Simulation summary

PBEsol gives the W monomer on Al(111) with a quarter of the first-layer atoms replaced by Sn (remark: the same calculation in r2SCAN+rVV10 missed its lab check on metal adatoms; the adatom is metastable, as it's lower once it enters or rearranges the surface; the adatom is partly embedded, or the surface buckles under it; the added element's arrangement is assumed) an Eb of the adatom relative to the free atom (negative = bound) of -6.441 eV.
RPBE gives the W monomer on Mo(110) with a quarter of the first-layer atoms replaced by Pb (remark: the same calculation in r2SCAN+rVV10 missed its lab check on metal adatoms; the adatom is metastable, as it's lower once it enters or rearranges the surface; the added element's arrangement is assumed) an Eb of the adatom relative to the free atom (negative = bound) of -5.232 eV.
RPBE predicts that an isolated gallium adatom on Ru(0001) at full hydrogen coverage of the fcc hollows (remark: the same calculation in r2SCAN+rVV10 missed its lab check on metal adatoms) has an Eb of the adatom relative to the free atom (negative = bound) of -2.027 eV.
HSE06+D3(BJ)//r²SCAN+rVV10 gives an isolated Au adatom on fully H-terminated diamond(111), one H per top C atom (remark: the same calculation in r2SCAN+rVV10 missed its lab check on metal adatoms) an Eb of the adatom relative to the free atom (negative = bound) of -0.515 eV.
r²SCAN+rVV10 gives a Na adatom on Pd(100) (remark: this method missed its lab check on metal adatoms; the slab's magnetism may be an artefact) an Eb of the adatom relative to the free atom (negative = bound) of -2.731 eV.
HSE06+D3(BJ)//r²SCAN+rVV10 predicts that a single Rh adatom on monolayer 1T-PtS2 (remark: the same calculation in r2SCAN+rVV10 missed its lab check on metal adatoms) has an Eb of the adatom relative to the free atom (negative = bound) of -2.499 eV.
PBEsol gives a H adatom on Re(0001) (remark: not checked against measurements) an Eb of the adatom relative to the free atom (negative = bound) of -3.277 eV.
RPBE predicts that an adsorbed Zn monomer on the clean (001) surface of beta-Mo2N (remark: the same calculation in r2SCAN+rVV10 missed its lab check on metal adatoms) has an Eb of the adatom relative to the free atom (negative = bound) of -0.827 eV.